{"formula": "ScIrAl", "sg": "P-62m", "xc": "PBEsol+SOC", "DOS within ~0.2 eV of E_F [states/eV per atom]": 0.656}
{"formula": "orthorhombic Al2Cr3B2", "sg": "Cmmm, No. 65", "case": "ε_biax = -1% in the (001) plane", "xc": "r²SCAN", "remark": "not the ground state", "DOS within ~0.2 eV of E_F [states/eV per atom]": 0.343, "spin polarization around the Fermi energy [%]": -65.65, "maximum local spin moment [μ_B]": 2.579, "strain energy [meV/atom]": 2.873, "mean biaxial stress (tension positive) [GPa]": -4.285}
{"formula": "monoclinic Ti2CuTe4", "sg": "C2/m, No. 12", "xc": "vdW-DF-C09", "DOS within ~0.2 eV of E_F [states/eV per atom]": 0.787}
{"formula": "tetragonal SnIr2U2", "sg": "P4/mbm, No. 127", "xc": "PBEsol", "DOS within ~0.2 eV of E_F [states/eV per atom]": 2.063, "spin polarization around the Fermi energy [%]": 63.53, "maximum local spin moment [μ_B]": 0.858}
{"formula": "trigonal Pd2ZrBaSb2", "sg": "P-3m1, No. 164", "case": "ε_biax = +1.5% in the (0001) plane", "xc": "r²SCAN", "DOS within ~0.2 eV of E_F [states/eV per atom]": 0.465, "strain energy [meV/atom]": 6.112, "mean biaxial stress (tension positive) [GPa]": 2.600}
{"formula": "CrNi2AuN", "sg": "P4/mmm", "xc": "PBEsol", "remark": "not the ground state; doubtful", "DOS within ~0.2 eV of E_F [states/eV per atom]": 0.674}
{"formula": "hexagonal InCu6Cd", "sg": "P-6m2, No. 187", "xc": "PBEsol", "remark": "doubtful", "DOS within ~0.2 eV of E_F [states/eV per atom]": 0.349}
{"formula": "cubic AuHf3N", "sg": "Pm-3m, No. 221", "case": "ε_biax = -2% in the (110) plane", "xc": "r2SCAN+D3(BJ)-ATM", "DOS within ~0.2 eV of E_F [states/eV per atom]": 0.524, "strain energy [meV/atom]": 14.00, "mean biaxial stress (tension positive) [GPa]": -6.916}